DFT results

La3YRu2 (C2/m) / DFT (r2SCAN) / 450 nm reflectance: 48 % / 550 nm reflectance: 48 % / 633 nm reflectance: 47 % / 650 nm reflectance: 47 %
Rh7Sc (Fm-3m, No. 225) / DFT (r2SCAN) / 450 nm reflectance: 68 % / 550 nm reflectance: 78 % / 633 nm reflectance: 80 % / 650 nm reflectance: 80 %